First-principles data

crystal; space group; method; shear modulus [GPa]; modulus of elasticity [GPa]; lab value
Al2SiS2; P-3m1; r2SCAN+D4; 22; 56; -
Zn2Ti3O8; P4_332; r²SCAN; 55; 147; -
YMgScO4; Pnma; r²SCAN; 96; 241; -
Fe4Pt3Ga; I4/mmm; r²SCAN; 83; 220; -
YZrAs2; R-3m; PBEsol; 62; 155; -
CoOF; Pmn21; r2SCAN+U; 70; 183; -
Li4Mg24Zn8Hf3O40; P1; r²SCAN; 91; 228; -
CaBeSi2S6; I4/mcm; r2SCAN+rVV10; 25; 63; -
Rh2TiSn; P4/mmm; r²SCAN; 60; 164; -
SrCu2GeS4; P3_121; r²SCAN; 33; 85; -
W2OsGa; P4/nmm; r²SCAN; 118; 309; -
Ni3Pt7B; Cmcm; r²SCAN; 61; 169; -
inverse trirutile V2WO6; -; r2SCAN+U; 100; 261; -
NaBa2Y2Os6Si6; I4/mmm; r²SCAN; 34; 80; -
defect chalcopyrite ZnIn2Se4; -; r2SCAN+rVV10; 20; 51; -
AlRhO2; R-3m; r²SCAN; 131; 329; -
Bi2Ti5O4; I4/mmm; r²SCAN; 25; 68; -
K6Fe6SnSi17O48; P1; r2SCAN+U; 23; 61; -
CaScInTeSe6; C2; r²SCAN; 22; 54; -
Mg2RhGe; P6_3/mmc; LDA; 58; 147; -
BaAl3; Cmcm; r²SCAN; 35; 84; -
HfB4O8; C2/c; r²SCAN; 115; 283; -
Sr3Si2O7; P2_1/c; r²SCAN; 41; 104; -
MgSnN2; Fd-3m; r2SCAN+rVV10; 135; 325; -
TlIn2GaO5; P63/mmc; r²SCAN; 53; 142; -
LuSbSe3; C2/c; r2SCAN+rVV10; 17; 41; -
CaZrSb2; R-3m; r²SCAN; 34; 85; -
NbO-type WN; -; r²SCAN; 246; 604; WN (phase not stated): Young's modulus = 390 GPa (single crystal)
La3AsTe3; P213; r²SCAN; 30; 75; -
AgMo2O7; P2_1; r2SCAN+U; 23; 58; -
YThSi2; C2/c; r²SCAN; 46; 119; -
Sr3VO4(AsO4); R3; r²SCAN; 41; 107; -